Computed values

the sodium beryllium antimonide NaBeSb (No. 194) was studied in r2SCAN meta-GGA, where its theoretical lowest direct bandgap equals 1.94 eV. the Y-Rh-Sn compound YRh2Sn (No. 225) was studied in r2SCAN meta-GGA, where its G-modulus equals 49 GPa and its elastic modulus equals 131 GPa. Within r2SCAN, from the elastic constants, FeCr(BO3)2 (No. 148) is found to have a longitudinal sound velocity vl (polycrystalline average) of 9.13 km s⁻¹, a shear-wave speed in the polycrystal of 5.15 km s⁻¹ and an elastic Debye temperature of 816 K. Within DFT (PBE), Hg2Ge2B4O11 (No. 5) is found to have a density ρ of 1.74 g/cm3 and a cohesion energy of 5.31 eV/atom. the yttrium palladium zinc silicide Y3Pd2Zn2Si4 (No. 12) was studied in r2SCAN meta-GGA, where its density ρ equals 6.12 g/cm3, its formation energy ΔEcp relative to the most competing phases equals -6 meV per atom, its cohesion energy equals 4.68 eV/atom and its density of states at the Fermi level equals 0.23 per eV per atom. the manganese chromium chloride Mn2CrCl6 (No. 58) was studied in r2SCAN meta-GGA, where its formation energy from the elements equals -1.52 eV/atom. Within r2SCAN+rVV10, KScGeS4 (No. 4) is found to have a mean atomic volume of 23.4 Å³/atom. Cs2V2HF5 (Amm2) was studied in r2SCAN+U, where its formation energy from the elements equals -2.56 eV/atom.